DFT results

Within r²SCAN+rVV10, ZnAl2GeN4 in I-42m is found to have a mean atomic volume of 11 Å³/atom.
Ag3AsSe4 in Pmn21 was studied in r2SCAN, where its mean atomic volume equals 25 Å³/atom.
Within r2SCAN, Er2PtAu in Pmc21 is found to have a mean atomic volume of 22 Å³/atom.
MgZn3S4 in P-43m was studied in r²SCAN+rVV10, where its mean atomic volume equals 20 Å³/atom.